Computed values

TlPbSeBr (space group P4/mmm) / optB86b-vdW / calculated energy gap 0.00 eV
PbSiF6 (space group R-3m) / DFT (r2SCAN) / calculated energy gap 6.69 eV
CsKTeO3 (space group P-3m1) / hybrid DFT (HSE06) / calculated energy gap 4.65 eV
Rb2KInF6 (space group I4/m) / hybrid DFT (HSE06) / calculated energy gap 7.63 eV
Cs2Ti2O5 (space group P-43m) / hybrid DFT (HSE06) / calculated energy gap 5.18 eV
CdI2 (space group P42/nmc) / hybrid DFT (HSE06) / calculated energy gap 3.08 eV [lab value: CdI2 (phase not stated): band gap = 3.5 eV]
Li3BrF6 (space group Cm) / hybrid DFT (HSE06) / calculated energy gap 5.30 eV
CsCl·3H2O (space group P-6) / hybrid DFT (HSE06) / calculated energy gap 6.58 eV
tetragonal MnCuAs (space group P4/nmm) / DFT-PBE / calculated energy gap 0.00 eV
Sn4O(PO4)2 (space group I-4) / hybrid DFT (HSE06) / calculated energy gap 3.40 eV
LiYMgBr6 (space group P312) / hybrid DFT (HSE06) / calculated energy gap 5.19 eV
alumotantite (AlTaO4) / r2SCAN+rVV10 / calculated energy gap 3.91 eV